{"compound": "reaction AlH(OH)2(g) + e⁻ → AlH(OH)(g) + OH⁻(g)", "method": "r2SCAN-D4//ωB97X-D3(BJ)", "remark": "not checked against measurements", "reaction threshold energy from thermochemistry at 0 K [eV]": 3.71}
{"compound": "the gas-phase dissociative electron attachment e⁻ + SiCl(OSiH3) → Si(OSiH3)⁻ + Cl", "method": "ωB97M-V//ωB97X-D3(BJ)", "remark": "not checked against measurements", "reaction threshold energy from thermochemistry at 0 K [eV]": 4.10}
{"compound": "ionizing collision of an electron with a free CHFBr2 molecule producing CHFBr + Br⁺ + 2e", "method": "ωB97M-V//ωB97X-D3(BJ)", "reaction threshold energy from thermochemistry at 0 K [eV]": 14.43}
{"compound": "the gas-phase dissociative ionization e⁻ + ZnEtBr → ZnEt + Br⁺ + 2 e⁻", "method": "CCSD(T)//ωB97X-D3(BJ)", "remark": "not checked against measurements", "reaction threshold energy from thermochemistry at 0 K [eV]": 15.81}
{"compound": "gas-phase dissociative ionization e⁻ + AlMe(OMe)2 → AlMe(OMe)⁺ + OCH3 + 2 e⁻", "method": "PBE0-D3(BJ)//ωB97X-D3(BJ)", "remark": "not checked against measurements", "reaction threshold energy from thermochemistry at 0 K [eV]": 11.10}
{"compound": "gas-phase ion-pair process e⁻ + Hf(NH2)4 → Hf(NH2)3⁺ + NH2⁻ + e⁻", "method": "PBE0-D3(BJ)//ωB97X-D3(BJ)", "remark": "not checked against measurements", "reaction threshold energy from thermochemistry at 0 K [eV]": 9.67}
{"compound": "electron-impact dissociative attachment of SiH2Cl2 gas forming SiHCl2 and H⁻", "method": "CCSD(T)//ωB97X-D3(BJ)", "remark": "not checked against measurements", "reaction threshold energy from thermochemistry at 0 K [eV]": 3.19}
{"compound": "gas-phase dissociative electron attachment e⁻ + Mo(EtCp)2H2 → Mo(EtCp)2H + H⁻", "method": "B2GP-PLYP-D3(BJ)//ωB97X-D3(BJ)", "remark": "not checked against measurements", "reaction threshold energy from thermochemistry at 0 K [eV]": 2.38}
{"compound": "the gas-phase dissociative ionization e⁻ + TeO2Cl → TeO2⁺ + Cl + 2 e⁻", "method": "CCSD(T)//ωB97X-D3(BJ)", "remark": "not checked against measurements; spin-contaminated", "reaction threshold energy from thermochemistry at 0 K [eV]": 11.87}
{"compound": "gas-phase dissociative electron attachment e⁻ + Rh(NMe2) → Rh + NMe2⁻", "method": "CCSD(T)//ωB97X-D3(BJ)", "remark": "not checked against measurements; a ground state's spin is unsure; an atom's spin-orbit lowering may be too small", "reaction threshold energy from thermochemistry at 0 K [eV]": 1.75}
{"compound": "gas-phase dissociative ionization e⁻ + GaH(NMe3) → GaH⁺ + NMe3 + 2 e⁻", "method": "r2SCAN-D4//ωB97X-D3(BJ)", "remark": "not checked against measurements", "reaction threshold energy from thermochemistry at 0 K [eV]": 9.01}
{"compound": "gas-phase ion-pair formation e⁻ + Ru(CO)3(tBu-dad) → Ru(CO)2(tBu-dad)⁻ + CO⁺ + e⁻", "system": "tBu-dad: 1,4-di-tert-butyl-1,4-diazabutadiene", "method": "r2SCAN-D4//ωB97X-D3(BJ)", "remark": "not checked against measurements", "reaction threshold energy from thermochemistry at 0 K [eV]": 13.81}
{"compound": "ionizing collision of an electron with a free SF3Br molecule producing SF2Br + F⁺ + 2e", "method": "r2SCAN-D4//ωB97X-D3(BJ)", "remark": "not checked against measurements", "reaction threshold energy from thermochemistry at 0 K [eV]": 21.17}
{"compound": "reaction MoBr(CO)(g) + e⁻ → MoBr⁻(g) + CO⁺(g) + e⁻", "method": "CCSD(T)//ωB97X-D3(BJ)", "remark": "not checked against measurements", "reaction threshold energy from thermochemistry at 0 K [eV]": 14.02}
{"compound": "gas-phase dissociative ionization e⁻ + IrCp(thf) → Ir(thf) + Cp⁺ + 2 e⁻", "system": "thf: tetrahydrofuran", "method": "B2GP-PLYP-D3(BJ)//ωB97X-D3(BJ)", "remark": "not checked against measurements; includes a large, rough spin-orbit shift; a ground state's spin is unsure", "reaction threshold energy from thermochemistry at 0 K [eV]": 11.91}
{"compound": "formation of the FeI2⁺/I⁻ ion pair in electron collisions with free FeI3 molecules", "method": "PBE0-D3(BJ)//ωB97X-D3(BJ)", "remark": "not checked against measurements; a ground state's spin is unsure", "reaction threshold energy from thermochemistry at 0 K [eV]": 7.51}
{"compound": "the gas-phase dissociative electron attachment e⁻ + GaFCl2 → GaFCl + Cl⁻", "method": "B2GP-PLYP-D3(BJ)//ωB97X-D3(BJ)", "remark": "not checked against measurements", "reaction threshold energy from thermochemistry at 0 K [eV]": 0.58}
{"compound": "gas-phase dissociative ionization e⁻ + SnEtCl → SnCl + C2H5⁺ + 2 e⁻", "method": "PBE0-D3(BJ)//ωB97X-D3(BJ)", "remark": "not checked against measurements", "reaction threshold energy from thermochemistry at 0 K [eV]": 10.25}
{"compound": "electron-impact dissociative attachment of GeH2(CO) gas forming GeH(CO) and H⁻", "method": "CCSD(T)//ωB97X-D3(BJ)", "remark": "not checked against measurements", "reaction threshold energy from thermochemistry at 0 K [eV]": 2.07}
{"compound": "dissociative ionization of gas-phase As(O)H by electron impact to give AsO⁺ + H + 2e⁻", "method": "ωB97M-V//ωB97X-D3(BJ)", "remark": "not checked against measurements", "reaction threshold energy from thermochemistry at 0 K [eV]": 10.81}
{"compound": "the gas-phase dissociative electron attachment e⁻ + SiF3I → SiF2I⁻ + F", "method": "ωB97M-V//ωB97X-D3(BJ)", "remark": "not checked against measurements", "reaction threshold energy from thermochemistry at 0 K [eV]": 3.73}
{"compound": "the gas-phase dissociative electron attachment e⁻ + GeMe3(OSiMe3) → GeMe3⁻ + OSiMe3", "method": "r2SCAN-D4//ωB97X-D3(BJ)", "remark": "not checked against measurements", "reaction threshold energy from thermochemistry at 0 K [eV]": 3.41}
{"compound": "gas-phase dissociative electron attachment e⁻ + Al(NEtMe)3 → Al(NEtMe)2 + NEtMe⁻", "method": "PBE0-D3(BJ)//ωB97X-D3(BJ)", "remark": "not checked against measurements", "reaction threshold energy from thermochemistry at 0 K [eV]": 3.21}
{"compound": "gas-phase ion-pair process e⁻ + RuH(PF3)4 → RuH(PF3)3⁺ + PF3⁻ + e⁻", "method": "r2SCAN-D4//ωB97X-D3(BJ)", "remark": "not checked against measurements", "reaction threshold energy from thermochemistry at 0 K [eV]": 9.31}